{"formula": "Cu (111), bare", "case": "reaction HfCp(NMe2)3 → Hf(C5H5)(NMe2)2* + NMe2* (HfCp(NMe2)3 = (cyclopentadienyl)tris(dimethylamido)hafnium) at a full inhibitor layer of thiophene (bound by thiophene → C4H3S* + ½ H2; 4.7 per nm²), in-plane cell area 1.48 nm², pressure of the gas 10 Pa", "xc": "transition-state theory on r2SCAN+rVV10", "remark": "not checked against measurements; from a constrained structure, not a true saddle; the inhibitors move aside, over an unknown barrier; with estimated vibrations", "log10 of the prefactor of the reaction from the adsorbed state in s⁻¹ (250 °C)": 9.8, "log10 of the rate constant of the reaction from the adsorbed state in s⁻¹ (250 °C)": -26.3}
{"formula": "bare Ru(0001)", "case": "reaction [C4H10Si]* + Ru(tmm)(CO)3 → [C4H10Si]Ru(tmm)(CO)2* + CO (Ru(tmm)(CO)3 = tricarbonyl(trimethylenemethane)ruthenium) at a full inhibitor layer of butylsilane (bound by SiH3(nBu) → SiC4H10* + H2; 6.3 per nm²), 1.57 nm² cell, gas at 10 Pa", "xc": "transition-state theory on r2SCAN+rVV10", "remark": "not checked against measurements; from a constrained structure, not a true saddle; the reference layer relaxed to a lower form; with estimated vibrations", "log10 of the prefactor of the reaction from the adsorbed state in s⁻¹ (250 °C)": 12.5, "log10 of the rate constant of the reaction from the adsorbed state in s⁻¹ (250 °C)": -79.0}
{"formula": "W (110), bare", "case": "reaction MoCl5 → MoCl4* + Cl* at a full inhibitor layer of phenol (bound by phenol → C6H5O* + ½ H2; 2.7 per nm²), in-plane cell area 1.48 nm², pressure of the gas 10 Pa", "xc": "transition-state theory on r2SCAN+rVV10", "remark": "not checked against measurements; a higher saddle may lie on the way; the inhibitors move aside, over an unknown barrier; with estimated vibrations", "log10 of the prefactor of the reaction from the adsorbed state in s⁻¹ (400 °C)": 13.2, "log10 of the rate constant of the reaction from the adsorbed state in s⁻¹ (400 °C)": 3.9}